compound & case & theory & remark & result \\
\hline
gaseous Si(O)H & name: hydridooxosilicon & G0W0@ωB97X-D3(BJ)//ωB97X-D3(BJ) & not checked against measurements & electron binding energy of occupied level 1, numbered downward from the highest with degenerate levels taken together 9.9 eV; electron binding energy of occupied level 2, numbered downward from the highest with degenerate levels taken together 11.5 eV; electron binding energy of occupied level 3, numbered downward from the highest with degenerate levels taken together 12.0 eV; electron binding energy of occupied level 4, numbered downward from the highest with degenerate levels taken together 12.3 eV; electron binding energy of occupied level 5, numbered downward from the highest with degenerate levels taken together 12.9 eV; electron binding energy of occupied level 6, numbered downward from the highest with degenerate levels taken together 13.7 eV \\
gaseous BCl3(NCMe) & name: (acetonitrile)trichloroboron & G0W0@ωB97X-D3(BJ)//ωB97X-D3(BJ) & - & electron binding energy of occupied level 1, numbered downward from the highest with degenerate levels taken together 10.3 eV; electron binding energy of occupied level 2, numbered downward from the highest with degenerate levels taken together 10.7 eV; electron binding energy of occupied level 3, numbered downward from the highest with degenerate levels taken together 11.3 eV; electron binding energy of occupied level 4, numbered downward from the highest with degenerate levels taken together 11.4 eV; electron binding energy of occupied level 5, numbered downward from the highest with degenerate levels taken together 13.5 eV; electron binding energy of occupied level 6, numbered downward from the highest with degenerate levels taken together 15.3 eV \\
gaseous Mg(EtCp)(NH2) & name: amido(ethylcyclopentadienyl)magnesium & G0W0@ωB97X-D3(BJ)//ωB97X-D3(BJ) & - & electron binding energy of occupied level 1, numbered downward from the highest with degenerate levels taken together 8.3 eV \\
gaseous ZrCpMe & name: (cyclopentadienyl)(methyl)zirconium & G0W0@ωB97X-D3(BJ)//ωB97X-D3(BJ) & not checked against measurements & electron binding energy of occupied level 1, numbered downward from the highest with degenerate levels taken together 6.0 eV; electron binding energy of occupied level 2, numbered downward from the highest with degenerate levels taken together 6.4 eV; electron binding energy of occupied level 3, numbered downward from the highest with degenerate levels taken together 8.7 eV; electron binding energy of occupied level 4, numbered downward from the highest with degenerate levels taken together 9.2 eV; electron binding energy of occupied level 5, numbered downward from the highest with degenerate levels taken together 9.4 eV; electron binding energy of occupied level 6, numbered downward from the highest with degenerate levels taken together 12.8 eV \\
gaseous TaF5(PMe3) & name: pentafluoro(trimethylphosphine)tantalum & G0W0@ωB97X-D3(BJ)//ωB97X-D3(BJ) & not checked against measurements & electron binding energy of occupied level 1, numbered downward from the highest with degenerate levels taken together 10.6 eV; electron binding energy of occupied level 2, numbered downward from the highest with degenerate levels taken together 13.0 eV; electron binding energy of occupied level 3, numbered downward from the highest with degenerate levels taken together 13.8 eV; electron binding energy of occupied level 4, numbered downward from the highest with degenerate levels taken together 14.3 eV; electron binding energy of occupied level 5, numbered downward from the highest with degenerate levels taken together 14.7 eV; electron binding energy of occupied level 6, numbered downward from the highest with degenerate levels taken together 14.9 eV \\
gaseous HfHF & name: fluorohydridohafnium & G0W0@ωB97X-D3(BJ)//ωB97X-D3(BJ) & not checked against measurements; spin-contaminated & electron binding energy of occupied level 1, numbered downward from the highest with degenerate levels taken together 7.3 eV; electron binding energy of occupied level 2, numbered downward from the highest with degenerate levels taken together 11.3 eV; electron binding energy of occupied level 3, numbered downward from the highest with degenerate levels taken together 15.2 eV; electron binding energy of occupied level 4, numbered downward from the highest with degenerate levels taken together 15.7 eV; electron binding energy of occupied level 5, numbered downward from the highest with degenerate levels taken together 35.4 eV \\
gaseous RuF(CO)4 & name: tetracarbonylfluororuthenium & G0W0@ωB97X-D3(BJ)//ωB97X-D3(BJ) & not checked against measurements & electron binding energy of occupied level 1, numbered downward from the highest with degenerate levels taken together 7.9 eV; electron binding energy of occupied level 2, numbered downward from the highest with degenerate levels taken together 9.7 eV; electron binding energy of occupied level 3, numbered downward from the highest with degenerate levels taken together 10.0 eV; electron binding energy of occupied level 4, numbered downward from the highest with degenerate levels taken together 10.2 eV; electron binding energy of occupied level 5, numbered downward from the highest with degenerate levels taken together 10.4 eV; electron binding energy of occupied level 6, numbered downward from the highest with degenerate levels taken together 10.6 eV \\
gaseous Ru(CO)3(py) & name: tricarbonyl(pyridine)ruthenium & G0W0@ωB97X-D3(BJ)//ωB97X-D3(BJ) & not checked against measurements & electron binding energy of occupied level 1, numbered downward from the highest with degenerate levels taken together 7.3 eV; electron binding energy of occupied level 2, numbered downward from the highest with degenerate levels taken together 8.0 eV; electron binding energy of occupied level 3, numbered downward from the highest with degenerate levels taken together 8.9 eV; electron binding energy of occupied level 4, numbered downward from the highest with degenerate levels taken together 10.6 eV; electron binding energy of occupied level 5, numbered downward from the highest with degenerate levels taken together 11.6 eV; electron binding energy of occupied level 6, numbered downward from the highest with degenerate levels taken together 11.9 eV \\